First-principles data

crystal  space group  case  method  remark  result
MgMnGe(100) slab  P4/nmm, No. 129  3.8 Å film  r2SCAN+rVV10  -  near-Fermi-level density of states (DOS, window half-width ≈ 0.2 eV) 0.593 states/eV per atom; spin polarisation near the Fermi level -7.28 %; largest on-site spin moment 3.333 Bohr magnetons
Sc4PdIn3  P4/mmm  -  GAM  -  near-Fermi-level density of states (DOS, window half-width ≈ 0.2 eV) 0.830 states/eV per atom
SrAu2Sn2  P21/m, No. 11  -  HSEsol  doubtful  near-Fermi-level density of states (DOS, window half-width ≈ 0.2 eV) 0.386 states/eV per atom
Au5Ag4Al  P4/mmm  (110) surface, 8.3 Å film  HSE06 hybrid DFT  doubtful  near-Fermi-level density of states (DOS, window half-width ≈ 0.2 eV) 0.206 states/eV per atom
GaAl5  P-6m2  (11-20) surface, 4.3 Å film  MS0  doubtful  near-Fermi-level density of states (DOS, window half-width ≈ 0.2 eV) 0.408 states/eV per atom
FeCr2Se4(110) slab  C2/m, No. 12  10.2 Å film  DFT (PBEsol)  -  near-Fermi-level density of states (DOS, window half-width ≈ 0.2 eV) 0.733 states/eV per atom; spin polarisation near the Fermi level 1.12 %; largest on-site spin moment 2.774 Bohr magnetons
Zr4NiGa(100) slab  I422, No. 97  6.7 Å film  HSE06 hybrid DFT  -  near-Fermi-level density of states (DOS, window half-width ≈ 0.2 eV) 0.751 states/eV per atom
TaV2Si6(001) slab  C222, No. 21  19.2 Å film  DFT (PBEsol)  -  near-Fermi-level density of states (DOS, window half-width ≈ 0.2 eV) 0.559 states/eV per atom
Mg2Rh3Ge2(10-11) slab  R-3m, No. 166  3.6 Å film  r2SCAN meta-GGA  -  near-Fermi-level density of states (DOS, window half-width ≈ 0.2 eV) 0.684 states/eV per atom
Mo2Si3C5(010) slab  Imm2, No. 44  7.6 Å film  DFT (PBEsol)  -  near-Fermi-level density of states (DOS, window half-width ≈ 0.2 eV) 0.353 states/eV per atom
EuGa2Al2(100) slab  I4/mmm, No. 139  6.3 Å film  r2SCAN meta-GGA  -  near-Fermi-level density of states (DOS, window half-width ≈ 0.2 eV) 0.793 states/eV per atom; largest on-site spin moment 6.995 Bohr magnetons
Ti3Ru  Immm  (010) surface, 6.7 Å film  r2SCAN+rVV10  -  near-Fermi-level density of states (DOS, window half-width ≈ 0.2 eV) 1.310 states/eV per atom